r2SCAN+rVV10 run on CdCN₂(01-12)/Ba₄Sb₂O(001) stack finished: W_sep = 0.90 J m-2, shortest interatomic distance across the interface = 2.67 Å, interface dipole Δ = 1.15 eV
HSE06 + SOC run on Al₀.₃₇₅Ga₀.₆₂₅As₀.₉₃₇₅Sb₀.₀₆₂₅/Hg₀.₁₈₇₅Zn₀.₈₁₂₅S₀.₅₆₂₅Te₀.₄₃₇₅ heterostructure on a (110) Ge substrate finished: hole barrier from Al₀.₃₇₅Ga₀.₆₂₅As₀.₉₃₇₅Sb₀.₀₆₂₅ into Hg₀.₁₈₇₅Zn₀.₈₁₂₅S₀.₅₆₂₅Te₀.₄₃₇₅ = 0.349 eV, computed bandgap of Al₀.₃₇₅Ga₀.₆₂₅As₀.₉₃₇₅Sb₀.₀₆₂₅ = 1.665 eV, computed bandgap of Hg₀.₁₈₇₅Zn₀.₈₁₂₅S₀.₅₆₂₅Te₀.₄₃₇₅ = 1.660 eV
r2SCAN+rVV10 run on YCu₅(10-10)/Pt₃Si(110) stack finished: W_sep = 3.82 J m-2, shortest interatomic distance across the interface = 2.47 Å, ΔΦ (YCu₅ relative to Pt₃Si) = -2.05 eV
r2SCAN+rVV10 run on CuSe₂(101)/PtO₂(110) stack finished: shortest interatomic distance across the interface = 1.85 Å, interface dipole Δ = -1.98 eV